Experiment gives Bi2O3 (P-421c) a density of 9.14 g/cm³ (β, tetragonal). Experiment gives Bi2O3 (P21/c) a cohesive energy of 1735.6 kJ/mol (298.15 K, enthalpy of atomisation at 298 K). At the DFT (r2SCAN) level, tetragonal beta-bismuth oxide shows a density of 8.91 g/cm³, an energy above competing phases of 8 meV/atom and a cohesive energy of 3.89 eV/atom. At the DFT (r2SCAN) level, Er₃CuAl₃Si₂ [P6̄2m] (remark: 4f moments left out) shows a net moment of 0.00 μB per atom. According to DFT (r2SCAN), BaRh₅P₂ [Immm] has an energy of formation of -0.73 eV per atom. At the DFT (r2SCAN) level, Hf₂NbSn [Cmcm] shows an energy of formation of -0.30 eV per atom. At the DFT (r2SCAN) level, Sm₂ReO₅ [P4/n] shows an energy of formation of -3.05 eV per atom. According to r²SCAN+rVV10, Rb₂Se₃ [Cmc2₁] has a density of 4.10 g/cm³, an energy above competing phases of -39 meV/atom and a cohesive energy of 2.92 eV/atom. At the DFT (r2SCAN) level, Ti4GaAlN2 [P-6m2] shows a density of 5.05 g/cm³, an energy above competing phases of 0 meV/atom, a cohesive energy of 5.65 eV/atom and a states at Fermi level of 0.44 per eV per atom. According to DFT (r2SCAN), antiperovskite Fe₃NiN has a shear modulus of 58 GPa and a Young's modulus of 158 GPa.